DFT-PBE gives Cs2CrCl4 in I4/mmm (-1% biaxial strain in the (001) plane) a DOS(E_F) of 0.136 states/eV per atom, an electron spin polarization in an energy window around E_F of 100 %, a largest single-site spin moment (m_max) of 4.120 μB, a strain energy of 0.964 meV atom⁻¹ and a mean in-plane stress (negative in compression) of -0.421 GPa. HSE06@PBE predicts that Au4LaNaO8 in #82 has a computed energy band gap of 3.2 eV. vdW-DF-cx predicts that ZnMgTe2 in #160 (-1.5% uniaxial deformation along [11-20]) has a cell volume per atom of 32 A^3/atom. SevenNet-l3i5 (machine-learned potential) gives BiTi2LaO6 in #155 ((0001) plane strained biaxially by +1.6%) a strain energy of 4.306 meV atom⁻¹ and a mean in-plane stress (negative in compression) of 3.453 GPa. DFT-PBEsol gives InAlGa2As3Sb in #25 ((010) plane strained biaxially by -3%) a computed energy band gap of 0.0 eV. DFT-PBE predicts that Ag5Eu in #191 ((0001) plane strained biaxially by -1%) has a computed energy band gap of 0.0 eV. DFT-PBE gives Ru2CaSrO6 in #121 (-3% uniaxial deformation along [100]) a density of states N(E) averaged over approximately E_F ± 0.2 eV of 0.443 states/eV per atom, an electron spin polarization in an energy window around E_F of -44.80 %, a largest single-site spin moment (m_max) of 1.331 μB, a strain energy of 5.887 meV atom⁻¹ and a uniaxial stress σ (positive in tension) of -5.084 GPa. optB88-vdW predicts that Mo2NbCN2 in #156 (+4.5% shear deformation between [0001] and [11-20]) has a density of states N(E) averaged over approximately E_F ± 0.2 eV of 0.323 states/eV per atom. DFT-PBE gives ScY in #187 a density of states N(E) averaged over approximately E_F ± 0.2 eV of 1.900 states/eV per atom and an average Fermi velocity of 2.603 10⁵ m/s. DFT-PBE predicts that ZnNiW6 in #200 has a density of states N(E) averaged over approximately E_F ± 0.2 eV of 0.779 states/eV per atom. DFT-PBE gives MoTaN2 in #166 a cell volume per atom of 11 A^3/atom. DFT-PBE predicts that In4Ga4P5As3 in Cm (+0.8% uniaxial strain along [010]) has a computed smallest direct gap of 0.241 eV.